Crystal	Case	Method	Remark	Energy relative to 1 perovskite BaSnO3 + 1 rock-salt BaO [meV per formula unit]
Ba2SnO4 (Ruddlesden-Popper)	cell relaxed at zero pressure	r2SCAN+rVV10	not checked against measurements	-427.7